## sulvanite-type TaCu3Se4
r2SCAN results
remark: signs depend on the cell's orientation
Pockels coefficient (r41): 0.68 pm/V

## γ-eucryptite (AlLiSiO4)
r2SCAN results
mean phonon frequency (Li): 384 cm-1
mean phonon frequency (Al): 490 cm-1
mean phonon frequency (Si): 597 cm-1
mean phonon frequency (O): 520 cm-1